Task: estimate the r2SCAN result for β-SnB₄O₇ (100).
Answer: surface formation energy 0.7 J/m2

Q: What does r²SCAN+rVV10 give for In₂TeS₂ (112̄3) (space group R3m)?
A: The surface formation energy is 0.4 J/m2.

Q: What does r2SCAN give for ReRh₂Pt₂ (101̄) (space group C2/m)?
A: The surface formation energy is 2.6 J/m2.

Q: What does r2SCAN give for Ti₃Nb₂Ge₃ (101̄2) (space group P6₃/mcm)?
A: The surface formation energy is 1.9 J/m2.

Q: What does r2SCAN give for the (011) surface of Li3MoO4 (space group P-1)?
A: The surface formation energy is 0.9 J/m2.

Q: What does r2SCAN give for the (312) surface of In2O3 (space group Ima2)?
A: The surface formation energy is 1.2 J/m2.

Q: What does r2SCAN give for the (101) surface of Cd2Ge2As3N (space group C2)?
A: The surface formation energy is 0.6 J/m2.

Q: What does r2SCAN give for Ti₃Zn₃C (111) (space group Fd3̄m)?
A: The surface formation energy is 2.0 J/m2.

Q: What does r2SCAN give for Ca₂CuIn₃ (201̄) (space group Cm)?
A: The surface formation energy is 0.6 J/m2.

Task: estimate the r2SCAN result for KFe₂Al₃Si₂O₁₀(OH)₂ (001) (space group P1).
Answer: surface formation energy 0.3 J/m2

Q: What does r²SCAN+rVV10 give for Tl₈S₃I₂ (311̄) (space group C2/m) (remark: perhaps lowered by a distortion)?
A: The surface formation energy is 0.2 J/m2.

Q: What does r2SCAN give for Zr₂Fe₃Si (112̄3) (space group P6₃/mmc)?
A: The surface formation energy is 2.4 J/m2.

Task: estimate the r2SCAN result for FePd₄ (231) (space group I4/m).
Answer: surface formation energy 1.7 J/m2

Task: estimate the r²SCAN+U result for Mg₂Mn₃O₈ (101̄2) (space group P6₃mc) (remark: may be polar).
Answer: surface formation energy 1.4 J/m2

Task: estimate the r2SCAN result for the (010) surface of Co3C (space group Pnma).
Answer: surface formation energy 2.3 J/m2

Q: What does r2SCAN give for the (31-1) surface of Sc5O7 (space group C2/m)?
A: The surface formation energy is 1.3 J/m2.

Q: What does r²SCAN+rVV10 give for the (10-1) surface of Th2OsSn (space group P21/m)?
A: The surface formation energy is 1.2 J/m2.

Task: estimate the r²SCAN+rVV10 result for Y₂SeS₂ (010) (space group Immm).
Answer: surface formation energy 0.6 J/m2

Q: What does r²SCAN+U give for MgFeCrO₄ (103) (space group Imma) (remark: may be polar)?
A: The surface formation energy is 1.7 J/m2.

Task: estimate the r2SCAN result for Y₃ZnIn₂ (011̄3) (space group P3̄m1).
Answer: surface formation energy 1.1 J/m2

Q: What does r2SCAN give for Ti₃AlC₄ (100) (space group Pm3̄m)?
A: The surface formation energy is 1.6 J/m2.

Task: estimate the r2SCAN result for the (210) surface of BaAu3Sb (space group P4/nmm) (remark: perhaps lowered by a distortion).
Answer: surface formation energy 0.5 J/m2

Task: estimate the r2SCAN result for NaNb₆Se₈ (112) (space group I4̄2m) (remark: perhaps lowered by a distortion).
Answer: surface formation energy 0.4 J/m2

Q: What does r²SCAN+D4 give for C₆F₈ (010) (space group P2₁/c)?
A: The surface formation energy is 0.1 J/m2.

Task: estimate the r²SCAN+rVV10 result for ordered AgI₁.₅Br₀.₅ (1̄11) (space group P1̄).
Answer: surface formation energy 0.2 J/m2

Q: What does r2SCAN give for the (210) surface of half-Heusler TiCoSb (space group F-43m) (no spin)?
A: The surface formation energy is 2.1 J/m2.

Q: What does r2SCAN give for MoRhP (210) (space group Pnma)?
A: The surface formation energy is 1.9 J/m2.

Q: What does r2SCAN give for Lu₄CoGe₈ (113) (space group Pmm2) (no spin)?
A: The surface formation energy is 1.1 J/m2.

Q: What does r²SCAN+rVV10 give for LaBi₃S₆ (100) (space group P2₁/m)?
A: The surface formation energy is 0.5 J/m2.

Task: estimate the r2SCAN result for Y₃Au₄Zn₂ (100) (space group Amm2).
Answer: surface formation energy 1.2 J/m2

Task: estimate the r2SCAN result for SrReO₄ (001) (space group Pbcn) (remark: perhaps lowered by a distortion).
Answer: surface formation energy 0.6 J/m2

Q: What does r2SCAN give for MnFe₄Ga (011) (space group P1̄)?
A: The surface formation energy is 2.2 J/m2.